Formula, Symmetry, Theory, Remark, Enthalpy of formation [eV per atom]
zinc-blende BePo, -, HSE06, -, -0.18
Y2C3N6, C2/m, LDA, doubtful: it includes the strain energy of another functional's geometry, -1.00